## MoNbTi3Si3 in P4mm, fixed Ti3NbMoAl3 cell
HSE06 results
net spin moment: 0.21 μB per atom

## AlCoMn2 in F-43m
HSE06 results
remark: doubtful: the run may have ended in a false, metastable or unconverged electronic or spin state
net spin moment: 2.13 μB per atom
measured: saturation moment per atom = 0.5 μB (inverse Heusler)

## B2 RhMn
MS-PBEl results
remark: not the ground state
net spin moment: 0.00 μB per atom

## Ir2Ru2EuBaGe4 in C222
PBEsol+U+SOC results
net spin moment: 0.70 μB per atom

## NiCd5O6 in C2/m
HISS results
net spin moment: 0.17 μB per atom

## Al2Co3V in P4/mmm
LDA results
net spin moment: 0.30 μB per atom

## MnZr3O in Pm-3m, uniaxial [110] strain of -2%
PBEsol results
net spin moment: 0.52 μB per atom

## Mn2Co3Al in Cmmm
r2SCAN results
net spin moment: 1.35 μB per atom

## CrY2N in R-3m, biaxially strained by -1.5% in the (0001) plane
r2SCAN results
net spin moment: 0.75 μB per atom

## Pd2MnO6 in P-31m
PBEsol results
net spin moment: 0.33 μB per atom

## Rh9MoCr2 in P-3m1
r2SCAN-L results
net spin moment: 0.29 μB per atom

## BiNd2O2 in I4/mmm
PBEsol+SOC results
net spin moment: 1.20 μB per atom